Computed values

tetragonal TaRhNiCu [I-4m2] by r2SCAN-L => DOS within ~0.2 eV of EF 0.469 states/eV per atom, average band velocity magnitude at EF 4.556 10⁵ m/s
cubic Li2IrSb [F-43m] by HSE06 => DOS within ~0.2 eV of EF 0.364 states/eV per atom, average band velocity magnitude at EF 8.646 10⁵ m/s
trigonal Ta3V2CN4 [P3m1] by r²SCAN => phonon-limited basal-plane resistivity at 300 K 21.62 μΩ cm, dimensionless electron–phonon coupling λel-ph 0.293, electron mean free path at 300 K 7.061 nm
tetragonal KNa3Pt2H4 [P-4m2] by PET-OMAD-S (machine-learned potential) => Hill-averaged shear modulus GH 7.68 GPa, modulus of elasticity (Hill average) 20.36 GPa, elastic tensor component C11 40.45 GPa, elastic tensor component C12 17.40 GPa, elastic tensor component C13 11.49 GPa, elastic tensor component C33 23.20 GPa
rhombohedral In3Al2N2P3 [R3m], +2.4% uniaxial strain along [1-100], other dimensions held by HSE06 => strain energy 5.581 meV per atom, uniaxial stress (+ tensile, − compressive) 3.836 GPa
beta-elemental tin [I4_1/amd], +1.5% uniaxial strain along [110] by PBEsol => room-temperature resistivity 10.0 μΩ cm [experiment: unstrained Sn (β (white tin), I41/amd): resistivity 11 μΩ cm (273 K)]
orthorhombic ordered Ba2Sb0.5P0.5 [Cmcm] by PET-MAD-S 1.6 (machine-learned potential) => K0 29 GPa
GaAl3As3Sb [P3m1], +2.4% biaxial strain in the (0001) plane by PET-MAD-S 1.6 (machine-learned potential) (remark: without LO-TO splitting) => ω_max(Γ) 367 cm^-1